1. CoCuIn (P3m1): DFT (PBEsol) density of states within about 0.2 eV of the Fermi energy 0.737 states/eV per atom
2. trigonal Al2GaN4Sb (P3m1): DFT-LDA density of states within about 0.2 eV of the Fermi energy 0.417 states/eV per atom
3. NiCo5Pd2 (P3m1), +3% biaxial strain in the (0001) plane: DFT-LDA density of states within about 0.2 eV of the Fermi energy 1.076 states/eV per atom, spin polarization near the Fermi level -52.79 %, highest spin moment of any atom 1.710 μB, E_strain 27.47 meV per atom, average of the two in-plane principal stresses (tension taken as positive) 12.08 GPa
4. orthorhombic Au3Ni3Sn2 (Amm2): r2SCAN meta-GGA density of states within about 0.2 eV of the Fermi energy 0.565 states/eV per atom
5. monoclinic Cu5Ni3 (P2/m), (010) plane strained biaxially by +0.75%: DFT (PBE) (remark: doubtful) density of states within about 0.2 eV of the Fermi energy 0.859 states/eV per atom
6. TiCoNi2Al2 (Amm2), at 12 GPa: WC density of states within about 0.2 eV of the Fermi energy 0.618 states/eV per atom
7. rhombohedral Bi2FeO6Ru (R3), (11-20) biaxial strain, ε_∥ = -3%, ε_⊥ = 0: DFT (PBEsol) density of states within about 0.2 eV of the Fermi energy 0.622 states/eV per atom, average of the two in-plane principal stresses (tension taken as positive) -2.185 GPa
8. tetragonal CoGa2Mn (P4/mmm): MS2 density of states within about 0.2 eV of the Fermi energy 0.377 states/eV per atom, mean Fermi velocity ⟨v_F⟩ 4.841 10⁵ m/s, spin polarization near the Fermi level -10.68 %, highest spin moment of any atom 2.390 μB
9. R8 Ge, (11-20) biaxial strain, ε_∥ = -2.25%, ε_⊥ = 0: GFN1-xTB (tight binding) density of states within about 0.2 eV of the Fermi energy 0.089 states/eV per atom, E_strain 10.41 meV per atom, average of the two in-plane principal stresses (tension taken as positive) -3.511 GPa
10. MnFeNi6 (P4/mmm), +0.5% biaxial strain in the (001) plane: DFT (PBEsol) density of states within about 0.2 eV of the Fermi energy 0.781 states/eV per atom, spin polarization near the Fermi level -30.78 %, highest spin moment of any atom 3.245 μB, E_strain 0.430 meV per atom, average of the two in-plane principal stresses (tension taken as positive) 1.363 GPa
11. 1T-NiTe2 (P-3m1), -3% [0001] uniaxial strain: r²SCAN+rVV10 density of states within about 0.2 eV of the Fermi energy 0.489 states/eV per atom, mean Fermi velocity ⟨v_F⟩ 5.950 10⁵ m/s, uniaxial stress (+ tensile, − compressive) -1.758 GPa
12. rhombohedral BInSb2 (R3m): PW91 density of states within about 0.2 eV of the Fermi energy 0.174 states/eV per atom, mean Fermi velocity ⟨v_F⟩ 4.195 10⁵ m/s